Computed values

r2SCAN predicts that Ti4N3S (P63/mmc) has a ρλ along the worst axis of 22.3 ×10⁻¹⁶ Ω m².

r2SCAN predicts that Zr8Co2Ru (C2/m) has an interband ε_2 at 3 eV of 20 and an interband ε_2 at 5 eV of 9.9.